[SevenNet-l3i5 (machine-learned potential)] Al7P4As3 [R3, rhombohedral]: shear modulus (VRH average) = 36.95 GPa, Hill-averaged Young's modulus = 96.05 GPa, elastic modulus C11 = 137.8 GPa, elastic modulus C12 = 55.22 GPa, elastic modulus C13 = 46.45 GPa, elastic modulus C33 = 147.3 GPa
[PET-OMAD-S (machine-learned potential)] Ti2Pt2GeSi [R3m]: shear modulus (VRH average) = 63.84 GPa, Hill-averaged Young's modulus = 169.5 GPa, elastic modulus C11 = 260.6 GPa, elastic modulus C12 = 122.0 GPa, elastic modulus C13 = 108.7 GPa, elastic modulus C33 = 273.5 GPa
[DFT (PBEsol)] AuAlTe2 [I-42d, tetragonal]: shear modulus (VRH average) = 19.86 GPa, Hill-averaged Young's modulus = 53.38 GPa, elastic modulus C11 = 74.21 GPa, elastic modulus C12 = 48.28 GPa, elastic modulus C13 = 48.83 GPa
[SevenNet-0 (machine-learned potential)] Mg2ZrCu4Ge [P4/mmm, tetragonal]: shear modulus (VRH average) = 24.88 GPa, Hill-averaged Young's modulus = 68.37 GPa, elastic modulus C11 = 129.4 GPa, elastic modulus C12 = 56.25 GPa, elastic modulus C13 = 82.39 GPa, elastic modulus C33 = 113.1 GPa
[MACE-MPA-0 (machine-learned potential)] Y4SnGe3 [Cm, monoclinic]: shear modulus (VRH average) = 48.03 GPa, Hill-averaged Young's modulus = 118.3 GPa, largest normal-mode wavenumber at the simulation cell's Brillouin-zone center = 200.1 cm-1, energy of mixing ΔE_mix (reference states: YSn and YGe, both in space group Cmcm) = 24.37 meV atom⁻¹, Poisson's ratio (Voigt–Reuss–Hill average) = 0.232, longitudinal sound velocity vl (polycrystalline) = 4.813 km s⁻¹
[GFN1-xTB (tight binding)] In3P2As [P63mc, hexagonal]: shear modulus (VRH average) = 21.25 GPa, Hill-averaged Young's modulus = 57.28 GPa, elastic modulus C11 = 92.24 GPa, elastic modulus C12 = 49.93 GPa, elastic modulus C13 = 41.50 GPa, elastic modulus C33 = 115.5 GPa
[MACE-MPA-0 (machine-learned potential)] YPtAs [P-6m2, hexagonal]: shear modulus (VRH average) = 45.40 GPa, Hill-averaged Young's modulus = 120.6 GPa, elastic modulus C11 = 223.6 GPa, elastic modulus C12 = 135.8 GPa, elastic modulus C13 = 65.57 GPa, elastic modulus C33 = 136.7 GPa
[EAM (force field)] PtCuAl6 [P4/mmm, tetragonal]: shear modulus (VRH average) = 46.33 GPa, Hill-averaged Young's modulus = 120.6 GPa, elastic modulus C11 = 168.6 GPa, elastic modulus C12 = 53.23 GPa, elastic modulus C13 = 79.71 GPa, elastic modulus C33 = 147.0 GPa
[CHGNet 0.3.0+D3(BJ) (machine-learned potential)] Sr2CoZnO2Se2 [P3m1, trigonal] (remark: not the ground state): shear modulus (VRH average) = 16.80 GPa, Hill-averaged Young's modulus = 45.83 GPa, elastic modulus C11 = 77.74 GPa, elastic modulus C12 = 48.42 GPa, elastic modulus C13 = 47.37 GPa, elastic modulus C33 = 65.15 GPa
[DFT-LDA] KNa2Bi [Fm-3m, cubic]: shear modulus (VRH average) = 14.35 GPa, Hill-averaged Young's modulus = 35.11 GPa, elastic modulus C11 = 33.61 GPa, elastic modulus C12 = 14.93 GPa, elastic modulus C44 = 19.14 GPa, Poisson's ratio (Voigt–Reuss–Hill average) = 0.223
[MACE-MPA-0 (machine-learned potential)] Zn2SbTe [P-6m2, hexagonal]: shear modulus (VRH average) = 5.60 GPa, Hill-averaged Young's modulus = 16.15 GPa, elastic modulus C11 = 49.99 GPa, elastic modulus C12 = 41.78 GPa, elastic modulus C13 = 41.84 GPa, elastic modulus C33 = 67.72 GPa
[SevenNet-l3i5 (machine-learned potential)] PbB2ZrS3O3 [P1, triclinic]: shear modulus (VRH average) = 19.48 GPa, Hill-averaged Young's modulus = 48.14 GPa, largest normal-mode wavenumber at the simulation cell's Brillouin-zone center = 1224 cm-1, energy of mixing ΔE_mix (reference states: PbB2ZrO6 and PbB2ZrS6, both in space group R-3) = 6.434 meV atom⁻¹, Poisson's ratio (Voigt–Reuss–Hill average) = 0.236, longitudinal sound velocity vl (polycrystalline) = 3.603 km s⁻¹
[PET-OMat-S (machine-learned potential)] La2IrPd [Amm2, orthorhombic]: shear modulus (VRH average) = 18.97 GPa, Hill-averaged Young's modulus = 52.59 GPa, Poisson's ratio (Voigt–Reuss–Hill average) = 0.386, longitudinal sound velocity vl (polycrystalline) = 3.261 km s⁻¹, transverse acoustic velocity vT in polycrystalline form = 1.405 km s⁻¹, elastic Debye temperature θD = 161.8 K
[PET-OMat-S (machine-learned potential)] MgHg4STe4 [Imm2, orthorhombic]: shear modulus (VRH average) = 13.86 GPa, Hill-averaged Young's modulus = 36.77 GPa, Poisson's ratio (Voigt–Reuss–Hill average) = 0.326, longitudinal sound velocity vl (polycrystalline) = 2.834 km s⁻¹, transverse acoustic velocity vT in polycrystalline form = 1.439 km s⁻¹, elastic Debye temperature θD = 148.3 K
[PET-MAD-S 1.6 (machine-learned potential)] Ba4ZnIn [P4/mmm, tetragonal]: shear modulus (VRH average) = 9.05 GPa, Hill-averaged Young's modulus = 22.34 GPa, elastic modulus C11 = 30.36 GPa, elastic modulus C12 = 5.20 GPa, elastic modulus C13 = 9.93 GPa, elastic modulus C33 = 17.65 GPa
[r2SCAN meta-GGA] zircon-type yttrium arsenate: shear modulus (VRH average) = 59.45 GPa, Hill-averaged Young's modulus = 156.4 GPa, elastic modulus C11 = 251.0 GPa, elastic modulus C12 = 43.55 GPa, elastic modulus C13 = 95.21 GPa, elastic modulus C33 = 327.6 GPa